Relaxed structures from a DFT study of an N vacancy near the interface of SiO2 on the polar faces of GaN

They can include metastable forms and reference structures, such as a clean host or a free molecule. Learned potentials proposed many of the starting structures, and made any amorphous part.

A periodic cell (Ga158H12N149O146Si66, charge +3), relaxed in HSE06:
531
Lattice="11.0371 11.4701 0 -11.9201 11.4701 0 0.483 -0.349 25.1699" pbc="T T T"
N 2.261 8.847 0.285
N -9.163 8.859 0.428
N -3.015 7.21 0.499
Ga 4.078 9.424 0.54
N -3.473 18.704 0.48
N 5.415 7.984 0.633
N -6.874 11.126 0.598
N -2.112 4.175 0.682
N 3.23 5.755 0.678
N 0.115 6.49 0.678
N -6.056 8.015 0.683
N -2.524 15.675 0.689
N 5.802 16.326 0.733
N -5.663 16.362 0.727
N 2.796 17.205 0.706
N -0.309 17.961 0.71
N 1.013 3.477 0.833
N -0.765 9.569 0.824
N -3.746 10.371 0.835
N 7.696 10.377 0.833
N -10.02 11.944 0.843
N 1.469 11.916 0.835
N 0.583 14.945 0.848
N -1.205 21.046 0.829
N -1.164 1.191 0.909
N -1.584 12.679 0.885
N 6.724 13.347 0.903
N -4.708 13.408 0.881
N -7.805 14.205 0.95
N 3.655 14.138 0.96
Ga -3.473 5.434 1.245
Ga 1.878 7.065 1.187
Ga -1.233 7.739 1.234
Ga -7.392 9.358 1.207
Ga -3.896 16.912 1.24
Ga -1.641 19.217 1.239
Ga -0.364 4.739 1.324
Ga 4.998 6.195 1.337
Ga -4.275 8.564 1.312
Ga 7.185 8.559 1.296
Ga -10.432 10.1 1.311
Ga 1.032 10.087 1.272
Ga -8.19 12.361 1.346
Ga 1.457 18.545 1.252
Ga -2.514 2.427 1.42
Ga 2.766 4.003 1.411
N 4.506 10.945 1.436
Ga -5.155 11.595 1.374
Ga -2.928 13.917 1.415
Ga 2.337 15.473 1.422
Ga -0.78 16.223 1.356
Ga 4.567 17.677 1.36
Ga 0.572 1.71 1.494
Ga -2.02 10.915 1.473
Ga 9.466 10.897 1.498
Ga 6.307 11.564 1.487
Ga 3.224 12.35 1.5
Ga 0.136 13.181 1.485
Ga 5.422 14.644 1.528
Ga -6.033 14.656 1.498
N -3.412 5.51 3.238
N 1.928 7.074 3.2
N -1.217 7.79 3.23
N -7.379 9.333 3.209
N -3.858 16.99 3.24
N 1.465 18.542 3.235
N -1.648 19.265 3.228
N 2.776 4.006 3.347
N -0.32 4.733 3.287
N -6.484 6.271 3.301
N 4.989 6.27 3.291
N -4.28 8.552 3.265
N 7.206 8.569 3.262
N -10.446 10.088 3.272
N 1.04 10.102 3.255
N -5.165 11.604 3.332
N -8.236 12.376 3.322
N -0.768 16.212 3.311
N 0.593 1.693 3.411
N -2.5 2.467 3.373
N -2.064 10.875 3.398
N 9.429 10.855 3.415
N 6.409 11.656 3.432
N 3.174 12.472 3.448
N 0.141 13.163 3.409
N -2.967 13.928 3.369
N -6.05 14.661 3.412
N 5.427 14.676 3.443
N 2.321 15.492 3.356
Ga 0.083 6.505 3.891
Ga -2.979 7.274 3.928
Ga -6.059 8.067 3.914
Ga -9.118 8.836 3.926
Ga -0.795 9.564 3.939
Ga 2.779 17.28 3.944
Ga -0.297 18.005 3.9
Ga -3.339 18.725 3.937
Ga -1.152 21.029 3.949
Ga -1.174 1.188 4.025
Ga 1.009 3.484 3.986
Ga -2.093 4.265 3.953
Ga -5.156 5.025 3.977
Ga 3.22 5.773 3.956
Ga -3.85 10.33 3.962
Ga 7.682 10.339 4.03
Ga -6.93 11.091 3.953
Ga 4.633 11.43 3.993
Ga -9.998 11.86 3.963
Ga 1.435 11.886 4.027
Ga -1.636 12.667 4.019
Ga -4.72 13.372 3.999
Ga -7.835 14.156 3.993
Ga 0.561 14.966 3.994
Ga -2.531 15.72 3.956
Ga -5.571 16.418 3.974
Ga 5.722 7.789 4.088
Ga 1.993 8.729 4.07
Ga 6.808 13.462 4.053
Ga 3.629 14.265 4.059
N 1.003 3.476 5.913
N -2.098 4.26 5.901
N -5.166 5.018 5.92
N 3.237 5.775 5.888
N 0.142 6.537 5.854
N -2.964 7.288 5.886
N 5.447 8.049 5.922
N -6.045 8.061 5.883
N -9.122 8.841 5.884
N 2.35 8.834 5.904
N -0.72 9.567 5.883
N -3.836 10.333 5.912
N -6.927 11.1 5.912
N 4.552 11.103 5.888
N -10.02 11.863 5.911
N -4.741 13.397 5.93
N -7.837 14.176 5.937
N 0.561 14.944 5.921
N -2.547 15.728 5.901
N -5.612 16.486 5.912
N 2.792 17.249 5.887
N -0.309 18.004 5.867
N -3.411 18.759 5.89
N -1.165 21.037 5.896
N -1.187 1.175 5.965
N 7.651 10.326 5.958
N 1.443 11.859 5.952
N -1.631 12.647 5.96
N 6.742 13.413 5.971
N 3.643 14.194 5.987
Ga -0.325 4.737 6.533
Ga 1.907 7.011 6.542
Ga -1.208 7.8 6.537
Ga -2.068 10.835 6.546
Ga -2.98 13.934 6.536
Ga -0.768 16.215 6.532
Ga 1.471 18.525 6.506
Ga -1.631 19.272 6.544
Ga 0.604 1.682 6.567
Ga -2.52 2.472 6.557
Ga 2.753 3.989 6.558
Ga -3.419 5.523 6.593
Ga 4.981 6.241 6.616
Ga -6.49 6.288 6.572
Ga -4.287 8.557 6.566
Ga 7.237 8.564 6.629
Ga -7.359 9.321 6.569
Ga 4.125 9.334 6.568
Ga -10.45 10.092 6.578
Ga 0.989 10.113 6.627
Ga 9.443 10.834 6.568
Ga -5.161 11.607 6.562
Ga 6.343 11.621 6.59
Ga -8.263 12.369 6.552
Ga 3.197 12.395 6.576
Ga 0.141 13.17 6.587
Ga -6.057 14.685 6.556
Ga 5.427 14.718 6.587
Ga 2.302 15.495 6.579
Ga -3.857 16.984 6.598
N 1.932 7.05 8.442
N 1.487 18.523 8.428
N 0.613 1.676 8.517
N 2.722 4.018 8.489
N -0.333 4.724 8.467
N -3.441 5.515 8.55
N -6.487 6.279 8.53
N 4.991 6.276 8.547
N -1.209 7.804 8.48
N -4.276 8.561 8.524
N -7.347 9.321 8.537
N 4.132 9.322 8.518
N -2.037 10.814 8.485
N 9.441 10.817 8.505
N -5.151 11.615 8.511
N 6.325 11.613 8.527
N -8.273 12.378 8.496
N 3.206 12.376 8.508
N 0.167 13.147 8.529
N -2.996 13.931 8.456
N 8.488 13.931 8.473
N -6.073 14.708 8.493
N 5.408 14.709 8.518
N 2.273 15.491 8.506
N -0.778 16.192 8.468
N -1.657 19.274 8.488
N 0.578 21.569 8.547
N 7.203 8.561 8.559
N 1.019 10.096 8.567
N -3.887 16.987 8.551
Ga 0.153 6.525 9.014
Ga -1.652 12.648 9.018
Ga 9.837 12.651 9.027
Ga -0.279 17.995 9.007
Ga -2.102 4.23 9.138
Ga -6.929 11.137 9.12
Ga 4.549 11.14 9.139
Ga -4.753 13.421 9.128
Ga 6.728 13.429 9.145
Ga -7.866 14.2 9.062
Ga 3.61 14.212 9.072
Ga -2.544 15.695 9.132
Ga 1.898 20.273 9.142
Ga 0.978 3.465 9.192
Ga 3.215 5.768 9.196
Ga -2.965 7.289 9.199
Ga -6.015 8.033 9.205
Ga 5.462 8.032 9.225
Ga 2.342 8.801 9.154
Ga -0.737 9.545 9.223
Ga -3.803 10.346 9.162
Ga 7.684 10.353 9.19
Ga -10.006 11.871 9.231
Ga 1.467 11.88 9.249
Ga 0.532 14.94 9.203
Ga 2.776 17.255 9.183
Ga -3.397 18.753 9.219
Ga -1.163 21.016 9.22
Ga -5.648 16.453 9.255
Ga 5.826 16.469 9.252
N 0.221 6.526 10.872
N -1.687 12.657 10.887
N 9.797 12.659 10.897
N -7.932 14.235 10.939
N 3.544 14.235 10.947
N -0.221 17.993 10.868
N -2.12 4.211 11.069
N 3.227 5.769 11.105
N -9.101 8.807 11.085
N 2.382 8.805 11.088
N -3.735 10.373 11.102
N 7.743 10.375 11.127
N -6.943 11.156 11.094
N 4.534 11.154 11.105
N -4.795 13.432 11.069
N 6.683 13.43 11.084
N -2.565 15.681 11.063
N 2.785 17.243 11.099
N 0.897 3.436 11.204
N -2.967 7.274 11.168
N -5.994 8.056 11.217
N 5.481 8.058 11.227
N -0.691 9.489 11.244
N 0.452 14.903 11.214
N -3.41 18.745 11.183
N -1.127 20.958 11.247
N -9.987 11.882 11.281
N 1.489 11.883 11.285
N -5.704 16.43 11.254
N 5.774 16.433 11.255
Ga -7.347 9.348 11.471
Ga 4.131 9.35 11.498
Ga -0.376 4.848 11.615
Ga -0.819 16.318 11.612
Ga 0.439 1.576 11.703
Ga -1.134 7.596 11.683
Ga -1.943 10.914 11.677
Ga 9.544 10.912 11.688
Ga -5.119 11.634 11.689
Ga 6.359 11.638 11.713
Ga -8.167 12.523 11.736
Ga 3.309 12.528 11.749
Ga -0.014 13.046 11.714
Ga -2.999 13.89 11.659
Ga 8.483 13.89 11.669
Ga -6.201 14.59 11.724
Ga 5.275 14.597 11.725
Ga -1.568 19.067 11.683
Ga 2.716 3.998 11.79
Ga -3.459 5.456 11.773
Ga 1.894 7.004 11.788
Ga 2.273 15.478 11.791
Ga -3.899 16.922 11.777
Ga 1.454 18.477 11.782
Ga -4.209 8.625 11.876
Ga 7.271 8.625 11.897
Ga 1.092 10.038 11.915
Ga 0.658 21.506 11.921
Ga 4.912 6.268 11.971
Ga 4.468 17.746 11.966
O -0.859 6.048 13.06
O -1.302 17.517 13.058
O -0.954 11.816 13.17
O 10.505 11.795 13.184
O -7.042 13.521 13.193
O 4.424 13.514 13.197
H 2.725 3.931 13.317
H 1.671 6.938 13.299
H 2.288 15.41 13.319
H 1.224 18.411 13.293
O -5.278 11.307 13.423
O 6.172 11.29 13.442
O 8.486 13.448 13.422
O -2.974 13.465 13.416
O -3.294 5.303 13.557
O 1.469 9.74 13.648
O -3.738 16.773 13.561
O -4.074 8.948 13.662
O 7.379 8.941 13.687
O -10.006 9.76 13.66
O 4.774 6.385 13.789
O 4.325 17.854 13.785
Si -2.096 12.405 14.243
Si -1.88 5.574 14.253
Si 9.368 12.392 14.252
Si -2.321 17.044 14.251
Si -4.406 10.364 14.384
Si 7.05 10.358 14.409
O -2.977 11.122 14.713
O 8.476 11.12 14.738
Si -6.977 13.884 14.804
Si 4.492 13.886 14.806
O 3.129 8.051 14.941
Si -9.099 9.485 14.948
Si 2.362 9.471 14.945
O -7.92 10.61 14.947
O -5.881 15.096 14.886
O 5.6 15.086 14.877
O 2.682 19.524 14.938
O -1.342 4.24 14.963
O 3.529 10.609 14.955
O -1.783 15.715 14.966
Si 3.911 6.651 15.13
Si 3.468 18.127 15.128
O 2.806 5.457 15.316
O -1.871 6.811 15.293
O -8.435 14.359 15.306
O 3.043 14.369 15.321
O 2.365 16.934 15.334
O -2.312 18.285 15.288
O -0.911 1.671 15.462
O -1.346 13.147 15.461
O 0.964 3.487 15.7
O -5.368 10.245 15.693
O 6.082 10.246 15.721
O -6.508 12.655 15.723
O 4.955 12.655 15.727
O 0.523 14.963 15.693
Si -0.603 3.191 15.94
Si 2.48 3.996 15.925
Si -1.041 14.667 15.941
Si 2.034 15.474 15.94
O -4.115 5.798 16.038
Si -6.739 11.066 15.963
Si 4.707 11.072 15.969
O -4.563 17.285 16.044
Si -5.158 15.759 16.179
Si 6.316 15.75 16.174
O 1.485 9.565 16.282
O 1.086 21.07 16.302
Si -3.419 18.388 16.447
O 4.768 6.75 16.544
O -6.702 6.76 16.534
Si -2.981 6.91 16.451
O -3.336 8.48 16.671
O 8.167 8.495 16.67
O -4.032 14.742 16.716
O 7.431 14.722 16.72
O -1.039 9.84 16.826
O -1.432 21.303 16.837
O -6.305 15.887 17.319
O 5.159 15.885 17.302
O -1.157 3.321 17.474
O 2.643 4.074 17.508
Si -2.507 9.621 17.483
Si 0.431 9.568 17.471
Si 9.017 9.621 17.476
O -7.239 10.793 17.475
O 4.175 10.824 17.479
O -1.588 14.801 17.476
O 2.17 15.541 17.527
Si 0.04 21.052 17.497
O -3.413 10.943 17.685
O 8.116 10.949 17.683
Si 4.809 17.378 17.85
Si 5.253 5.905 17.863
O -2.386 6.435 17.878
O -2.826 17.919 17.877
Si -2.682 3.171 18.054
Si -3.114 14.645 18.055
O 0.478 8.14 18.26
O 0.099 19.623 18.28
O -10.627 10.785 18.535
O 0.833 10.775 18.495
O -4.9 6.395 18.688
O 6.581 6.402 18.706
O -3.358 13.261 18.831
O 8.109 13.256 18.844
Si 2.729 4.836 18.906
O 4.043 5.792 18.925
Si 2.293 16.308 18.922
O 3.602 17.264 18.912
O -2.125 9.176 19
O 9.382 9.187 19.004
Si -7.064 11.287 19.004
Si 4.403 11.276 19.01
Si -3.94 11.766 18.993
Si 7.544 11.757 18.971
O -3.146 4.326 19.101
Si -3.372 5.933 19.063
O 5.956 11.688 19.113
O -3.574 15.806 19.103
Si -3.804 17.409 19.064
O 1.429 5.769 19.154
O -5.528 11.743 19.16
O 1.001 17.243 19.204
O -7.959 12.62 19.251
O 3.538 12.6 19.363
Si 0.934 7.256 19.535
Si 0.555 18.752 19.568
O 2.859 3.636 19.962
O 4.011 9.985 19.967
O -7.493 10.055 19.994
Si 0.688 11.326 20.011
O 2.462 15.109 19.979
Si -10.759 11.31 20.063
O 2.203 8.013 20.201
O 1.133 12.866 20.229
O 1.833 19.48 20.233
O 1.638 1.365 20.309
Si -2.083 10.077 20.348
Si 9.414 10.097 20.341
O -3.365 11.047 20.337
O 8.078 11.02 20.344
Si -8.812 13.55 20.272
Si 2.614 13.548 20.309
O -2.918 6.585 20.463
O -0.825 11.079 20.486
O 10.649 11.116 20.492
O -3.332 18.074 20.459
O -0.288 7.088 20.605
O -0.695 18.626 20.622
Si -8.63 9.354 20.92
Si 2.799 9.351 20.852
O -9.858 10.402 21.043
O 1.655 10.472 20.986
Si -1.736 7.333 21.27
Si -2.153 18.838 21.258
O -2.016 8.918 21.46
O -2.49 20.417 21.466
O -7.952 13.647 21.641
O 3.322 13.607 21.775
O 5.012 11.658 21.878
O -6.566 11.495 22.331
O -8.235 8.926 22.45
O 3.187 8.951 22.405
Si 4.379 12.893 22.735
O -1.82 6.734 22.81
Ga 5.99 10.571 22.789
Si -7.084 12.934 22.775
O -2.236 18.272 22.808
O 1.046 7.613 23.404
O -5.729 8.955 23.416
O -0.424 4.536 23.53
O 4.95 4.474 23.494
O 2.338 5.072 23.535
O 6.992 6.604 23.508
O 5.563 13.642 23.535
O -5.867 13.696 23.546
O 4.485 15.911 23.5
O -0.858 16.107 23.527
O 0.689 19.13 23.52
O -1.711 2.174 23.633
O -3.135 4.336 23.599
O 7.404 11.16 23.636
O -2.077 13.724 23.605
O -3.543 15.909 23.646
O 1.905 16.51 23.559
O 1.136 1.188 23.739
O -4.476 6.567 23.658
O 4.324 6.904 23.709
Si 2.167 8.698 23.664
O 5.507 9.104 23.743
O 8.201 8.64 23.808
O -3.123 8.658 23.827
O 1.507 10.175 23.84
Ga -5.856 10.696 23.764
O -1.541 10.685 23.834
O -4.117 11.236 23.805
O 0.788 12.691 23.76
O 3.865 18.364 23.79
Si 1.863 20.178 23.766
Ga 0.733 5.869 23.868
Si -2.933 7.075 23.927
O -9.817 10.206 23.875
O 9.94 10.612 23.875
O 3.439 12.115 23.878
O -8.21 12.515 23.938
Ga -5.296 15.428 23.934
Ga 6.155 15.427 23.943
Ga 0.352 17.38 23.911
Si -3.374 18.523 23.905
Si -1.704 3.724 24.025
Si 3.794 5.381 24.043
Si 5.771 7.515 24.041
Si -2.102 15.26 24.034
Ga -0.593 0.873 24.105
Si -5.722 7.553 24.081
Ga -0.991 12.388 24.074
Si 3.356 16.845 24.077
Si -3.009 10.193 24.235
Si 1.92 11.685 24.237
Si 8.475 10.147 24.259
Si -9.586 11.751 24.254
H 1.505 3.054 24.982
H -0.35 9.354 24.981
H -4.252 13.006 25.027
H 7.161 12.971 25.05
H 1.076 14.541 24.997
H -0.763 20.822 24.985
H 4.238 13.763 25.116
H -7.253 13.858 25.104
